Computed values

Within r2SCAN+rVV10, a (010)-oriented Ti3Ir2NiIn2Al surface (space group Amm2) (thickness t = 12.6 Å) is found to have a theoretical electronic band gap of 0.00 eV.
Within HSE, In(Sn) (site 2 of 2) in HgZnSn2Sb4 (space group I-4) (1 out of 8) is found to have a theoretical occupied-unoccupied gap of 0.000 eV.
Sn substituting for Bi in BaAgBiSe3 (space group P21/m) (1 in 4) was studied in GGA-PBEsol (remark: doubtful: the moment doesn't fit the electron count, so bands are partly filled on this k-mesh), where its theoretical largest E_g near the Fermi energy equals 0.656 eV and its theoretical occupied-unoccupied gap equals 0.000 eV.
Ta2Mo (space group P4/mmm) was studied in r2SCAN+D3(BJ)-ATM, where its D(E) averaged from about 0.4 eV below to about 0.4 eV above E_F equals 0.905 states/eV per atom.
Pb4CdS5 (space group Immm) was studied in optB88-vdW, where its theoretical largest E_g near the Fermi energy equals 0.700 eV and its theoretical occupied-unoccupied gap equals 0.700 eV.
Within vdW-DF2, Mn substituting for Fe (next to 4 Fe and 4 Si) in Fe3Si (space group Fm-3m) (16.7% Mn) is found to have a D(E) averaged from about 0.4 eV below to about 0.4 eV above E_F of 0.959 states/eV per atom, a spin polarisation near the Fermi level of 34.75 %, a cell spin magnetic moment of 6.835 μ_B and a largest single-site spin moment (m_max) of 2.234 μ_B.
Within OFR2, Sb(Co) in fluorite-type cobalt disilicide (space group Fm-3m) (1 out of 8) (remark: doubtful: it includes the strain energy of another functional's geometry) is found to have a substitution energy of 4.35 eV.
Within DFT-LDA, Sn6B3O9Br2Cl (space group R3) (remark: doubtful: it includes the strain energy of another functional's geometry) is found to have a mixing energy relative to Sn2BO3Br and Sn2BO3Cl in the P321 structure of 1.972 meV atom⁻¹.